First-principles data

Q: What does r²SCAN with semicore states give for a Zn atom (bonded to 4 O at 1.91 to 2.21 Å) in a-InGaZnO (In:Ga:Zn = 2:1:1) (sample 5, generated by quenching, no defect introduced) (remark: such values missed their lab check; a learned potential made the glass)?
A: The quadrupole coupling C_Q of ⁶⁷Zn is 30.8 MHz.

Q: What does B2GP-PLYP-D3(BJ)//ωB97X-D3(BJ) give for the gas-phase dissociative electron attachment e⁻ + SiH2(OSiH3) → SiH2 + SiH3O⁻ (remark: not checked against measurements)?
A: The thermochemical threshold energy at 0 K is 1.41 eV.

Q: What does r²SCAN+rVV10 give for rearranged OH-terminated amorphous InGaZnO4 with 5.2 OH/nm² replaced by Br (surface area of 1.16 nm² per cell) (remark: a rebuilt layer, which a real surface needn't reach; one patch of a glass that a learned potential made)?
A: The shift of the vacuum level from the unmodified surface (against the potential deep in the slab) is 0.98 eV.

Q: What does HSE06 ΔSCF on r²SCAN+rVV10 geometries give for a surface Al atom (bonded to 5 O, and to O of the adsorbate; 2.0 Å below the adsorbate-free surface's top heavy atom) beside intact adsorbed iPrOH on amorphous Al2O3 bearing 7.2 OH groups per square nanometer (surface coverage 0.90 nm⁻²) (remark: one small patch, and a learned potential made the glass; the surface is metastable, as it has a lower form)?
A: The core-level Al 2p3/2 binding-energy shift (relative to the substrate's own line) is 0.71 eV.